Q: What does LAK on r²SCAN+rVV10 geometries give for fluorine-doped 2H-MoSe$_{2}$ (P63/mmc) at a doping level of 6.7×10²⁰ atoms/cm³ (2.08% Se-site substitution) (layered bulk, q = 0 dopants in a periodic supercell, cell fixed at the host r2SCAN+rVV10 lattice, dopant site m, spin-orbit coupling not included) (remark: not checked against measurements; another form is close in energy, and other methods may prefer it)?
A: The CBM weight on F is 0.7 % and the E$_{c}$(minority spin) − E$_{c}$(majority spin) is 0.006 eV.